With r²SCAN, we obtain for a tungsten carbide/cadmium selenide (0001) Schottky contact an interfacial energy per unit area (γ_int) of 1.94 J/m^2.
Calculations on TiSi on Si(110), with segregated Ga with r²SCAN yield an interfacial energy per unit area (γ_int) of 1.25 J/m^2.